DFT results

Task: estimate the PBEsol result for the band of the rock of CH3 bonded to C (mixed with the rock of CH2 bonded to C and O; the highest in wavenumber of 3 such; one mode per cell) at the reacting site after the step O-H* + SiMe3(OEt) → O-SiMe2(OEt)* + CH4 on amorphous SiO2 with 4.1 OH per nm² (1.5 nm² cell) (remark: not checked against measurements; one small patch, and a learned potential made the glass; the product may have lower forms; rough, from few k-points).
Answer: IIR per cell (in-plane, x + y) 15 km/mol

Q: What does rev-vdW-DF2 give for the band of the rock of GeH3 bonded to Sn (2 modes per cell) at the reacting site after the step Ge2H6(g) → GeH3* + GeH3* (at the two atoms of one dimer (bare Si and bare Sn)) on otherwise H-covered Si(001)-2×1 (2.4 nm² cell) (remark: not checked against measurements; the product may have lower forms)?
A: The IIR per cell (E ⊥ surface) is 0.2 km/mol.

Task: estimate the rev-vdW-DF2 result for the band of the scissor of NH2 bonded to Si (4 modes per cell) at the reacting site before the step Ru(chd)(CO)3 → Ru(chd)(CO)2* + CO (chd = 1,3-cyclohexadiene) on β-Si3N4(0001) (NH2: 6.0 nm⁻², NH: 6.0 nm⁻²) (computational cell 1.5 nm² in area) (remark: not checked against measurements).
Answer: IIR per cell (E ⊥ surface) 120 km/mol